Computed values

reaction Al(CH3CH(CH2)CH3)3* → Al(CH3CH(CH2)CH3)2* + CH3CH(CH2)CH3* on Al-terminated RuAl(100) by RPBE//rev-vdW-DF2 => transition-state energy relative to the gas-phase reactant 0.55 eV
an isolated pair of neutral Ga and As atoms, lowest electronic state found, relative to the separate atoms by scalar-relativistic PBE0 (remark: not checked against measurements) => interaction energy at a separation of 1.2 Å 40.18 eV, interaction energy at a separation of 1.3 Å 25.29 eV, interaction energy at a separation of 1.4 Å 15.66 eV, interaction energy at a separation of 1.5 Å 9.349 eV, interaction energy at a separation of 1.6 Å 5.216 eV, interaction energy at a separation of 1.8 Å 0.879 eV
the reaction Ru(C6H6)(chd)* → Ru(cyclo[CH2CHCHCHCHCH])(C6H6)* + H* on Ru(10-15), chd: 1,3-cyclohexadiene by rev-vdW-DF2 (remark: DFT didn't follow the whole path) => breaking C-H bond distance at the TS 1.10 Å, imaginary frequency of the transition state (magnitude, rigid slab) 106 cm⁻¹, Q_ads^TS (Bader, net) -0.73 e, ZPE correction to the forward barrier -0.07 eV
gaseous Sc(SiH3)Cl2, name: dichloro(silyl)scandium by binary-encounter-Bethe (BEB) theory on Hartree-Fock orbitals with an ωB97M-V threshold (remark: not checked against measurements; Hartree-Fock's electronic state may differ from DFT's) => electron-impact ionisation rate coefficient for Maxwellian electrons at kT = 2 eV 3.9e-16 m³/s, electron-impact ionisation rate coefficient for Maxwellian electrons at kT = 3 eV 3.2e-15 m³/s, electron-impact ionisation rate coefficient for Maxwellian electrons at kT = 5 eV 2.1e-14 m³/s, electron-impact ionisation rate coefficient for Maxwellian electrons at kT = 10 eV 1.1e-13 m³/s
amorphous SiO2 with 4.1 OH per nm², reaction [C2H2N3]* + MoO2Cl2 → Cl* + [C2H2N3]MoO2Cl at a full inhibitor layer of 1,2,4-triazole (bound by triazole + OH* → C2H2N3* + H2O; 3.4 per nm²), less one molecule per cell,, 1.45 nm² cell, gas at 10 Pa by transition-state theory on optB88-vdW//r2SCAN+rVV10 (remark: not checked against measurements; one patch of a glass that a learned potential made; the slab has a lower form; with estimated vibrations) => log10 of the site-normalized net reaction rate in s⁻¹ at 250 °C, with competing channels neglected -0.8, log10 of the site-normalized net reaction rate in s⁻¹ at 400 °C, with competing channels neglected -0.6, log10 of the site-normalized net reaction rate in s⁻¹ at 550 °C, with competing channels neglected -0.6
zinc-blende GaAs, Cl dopant on an As site, charge +1, spin 1/2, about C3v symmetry, nucleus: Ga with 3 As at 2.45 to 2.46 Å, with the most spin by PBEsol on HSE06 geometries (remark: this charge is never the stable one; the isotropic part lacks core polarization) => isotropic hyperfine parameter a(⁶⁹Ga) 1483 MHz, b(⁶⁹Ga) (axial hf term, A∥ = a + 2b) 55.4 MHz
ion-pair production in the gas phase (e + CCl2I → CClI⁺ + Cl⁻ + e) by CCSD(T)//ωB97X-D3(BJ) (remark: not checked against measurements) => thermochemical threshold at 0 K 7.98 eV
clean Si(100)-p(2×2) surface with asymmetric dimers, C atom (bonded to 3 H and Pt; C-Pt 2.03 Å; one of 2 alike) of intact adsorbed Pt(MeCp)Me3, coverage 0.85 × 10¹⁴ cm⁻² by r2SCAN ΔSCF on r2SCAN+rVV10 geometries (remark: not checked against measurements; partly dissociated, with a bond stretched by over 18%; at best metastable, as a reacted form is lower; less sure, as electrons probably drifted into a level that the hole pulls down) => core-level C 1s binding-energy shift (relative to C bonded to 3 H and Pt in gaseous Pt(MeCp)Me3) 0.19 eV, final-state (screening) part of the C 1s shift (relative to C bonded to 3 H and Pt in gaseous Pt(MeCp)Me3) -1.46 eV
a-HfO2 (6.7 OH/nm²), reaction nPrCOOH → C4H7O2* + H* (by O-H scission; nPrCOOH = butanoic acid), surface cell area 1.19 nm², p = 10 Pa by transition-state theory on optB88-vdW//r2SCAN+rVV10 (remark: r2SCAN+rVV10 missed its lab check on sticking probabilities; no saddle was found; one patch of a glass that a learned potential made; other bonds change too; the product can fall back, so it assumes a further step that takes 1 s) => log10 of the site-normalized net reaction rate in s⁻¹ at 150 °C, with competing channels neglected 4.1, log10 of the site-normalized net reaction rate in s⁻¹ at 250 °C, with competing channels neglected 0.8, log10 of the site-normalized net reaction rate in s⁻¹ at 350 °C, with competing channels neglected -1.6, log10 of the site-normalized net reaction rate in s⁻¹ at 450 °C, with competing channels neglected -3.4
amorphous InGaZnO4 of low density (5.24 g/cm³), 12 O atoms (those within 4 Å of the defect) at an O vacancy holding one H (charge +1; as H on metal; the missing O was bonded to 1 In, 1 Ga and 1 Zn; nearest metals Ga at 1.5 Å, Zn at 2.4 Å, In at 3.3 Å, Zn at 3.4 Å and Zn at 3.4 Å) by DFT-r2SCAN (remark: not checked against measurements; a learned potential made the glass; without the cell's charged background, about 0.2 eV higher per unit of positive charge) => mean O 1s binding energy shift in the initial-state approximation, relative to the same atoms without the defect 0.08 eV
gas-phase dissociation Mn(EtCp) → Mn + EtCp by r2SCAN-D4//ωB97X-D3(BJ) (remark: not checked against measurements) => bond strength (BDE, 0 K) 2.76 eV
initially bare Cu(111), then modified (added Cl: 1.5 per nm²), recoil ejection of CuCl from the surface, kick along the outward normal to the group CuCl as a whole with ligands that it shared with its neighbours, which has 9 Cu-Cu and 2 Cl-Cu bonds to the surface and whose Cu lies 1.84 Å below the highest atom, 0.66 nm² cell at 0 K by PBEsol on r2SCAN geometries (remark: the same calculation in r2SCAN missed its lab check on differences between elements' cohesive energies) => neutral CuCl removal energy at frozen geometry 5.12 eV
indium gallium oxide (amorphous, 1 In per 5 Ga), Ga atom (bonded to 4 O; 3.77 Å from the defect) at interstitial H (charge -1; as a hydroxyl; nearest metals Ga at 2.4 Å, Ga at 2.7 Å, In at 2.7 Å, Ga at 2.9 Å and Ga at 3.6 Å) by DFT-r2SCAN (remark: not checked against measurements; a learned potential made the glass; metals trap two of the electrons, and in HSE06 such forms are almost never as stable as charge +1; includes a lasting rearrangement of the glass; without the cell's charged background, about 0.2 eV higher per unit of positive charge; with the core hole its sign may differ) => initial-state Ga 1s binding energy relative to the average for gallium in the defect-free film 0.59 eV, Ga 1s binding energy shift without final-state effects, relative to the same atom in the absence of the defect 0.23 eV
adsorbed palladium cluster of 4 atoms on graphene, unreacted on the surface by rev-vdW-DF2 (remark: the same calculation in r2SCAN+rVV10 missed its lab check) => energy of the heaped or upright form less the flat-lying form -0.76 eV
reaction Sc(acac)2* → Sc(CH3C(O)CHC(CH2)O)(acac)* + H* on Al/Sc-terminated Al3Sc(111), acac: acetylacetonate by optB88-vdW//rev-vdW-DF2 (remark: this method puts whole depositions too far uphill) => reaction energy with each species adsorbed separately -0.18 eV
Al-doped polar orthorhombic Hf0.5Zr0.5O2 (Pca2₁) with Al on 6.25% of cation sites and charge-compensating vacancies on 1.56% of O sites, (001) film with ε_xx = ε_yy = -3% in the film plane, one Hf15Zr15Al2O63 SQS supercell, all polar units switched together via the tetragonal phase by HSE06 on r2SCAN+rVV10 geometries (remark: not checked against measurements) => energy barrier for polarization reversal 69.0 meV per formula unit
Mg-doped polar orthorhombic HfO2 (Pca2₁) with Mg on 6.25% of cation sites and charge-compensating vacancies on 3.12% of O sites, (001) film, 0% biaxial strain, one Hf30Mg2O62 SQS by r2SCAN+rVV10 => volume per cation 33.07 Å³, mean polar displacement of the anions from their fluorite sites 0.249 Å, average biaxial film stress σ_f (compressive negative) 0.1 GPa
4H-SiC in P63mc, interstitial Pt, net spin 0 μB at charge 0 and 1 μB at charge -1 by r2SCAN + one-dimensional multiphonon theory with HSE06 coupling (remark: such values missed their lab check badly, and real capture can be far faster) => direct multiphonon electron capture cross-section at 300 K, charge state 0 3.9e-15 cm²
gas-phase ion-pair formation e⁻ + SnCl(OEt) → SnCl⁻ + OEt⁺ (rearranged) + e⁻ by r2SCAN-D4//ωB97X-D3(BJ) (remark: not checked against measurements) => thermochemical threshold at 0 K 8.28 eV
the gas-phase silylation MoO2Cl2 + Si2H6 → MoO2(SiH3)Cl + SiH3Cl by ωB97X-D3(BJ) (remark: a species has a lower, rearranged form) => length of the newly formed Mo–Si bond in the first product 2.55 Å, Mayer bond order of the new Mo-Si bond in the first product 0.93, Hirshfeld charge of Mo in the first product 0.78 e
cyclo-CH(O)CHCHCHCHCH adsorbed on Mo(110) by rev-vdW-DF2 => smallest bond length between O of the adsorbate and Mo of the surface 2.11 Å, smallest bond length between C of the adsorbate and Mo of the surface 2.21 Å, intra-adsorbate O–C bond length 1.49 Å, longest intra-adsorbate C-C bond length 1.52 Å
amorphous Si4O5N2, reaction Si-O + H2O → Si-OH + H-O of one molecule with one Si-O bond, at one 1.61 Å bond picked as typical, with the attacked Si bonded to 3 O and 1 N, and the leaving O to 2 Si at an angle of 149° to the bond, at the transition state by r2SCAN+rVV10 (remark: a learned potential made the glass) => net Bader charge of the silicon atom under attack 3.22 e, Bader charge q(O) of the leaving atom -1.53 e, Bader charge of the molecule-derived O -1.39 e, Bader charge of the transferred hydrogen 0.68 e
corundum (Al2O3), Hf dopant on an Al site paired with an interstitial H atom, charge -1, C1 but nearly C3 symmetry, local vibrational mode: the 3rd highest of 3 by DFT-r2SCAN => harmonic vibrational frequency 1188 cm⁻¹
gaseous RuI(CO)⁻, anion of: carbonyliodoruthenium by ωB97M-V//ωB97X-D3(BJ) => ground-state 2S + 1 value 3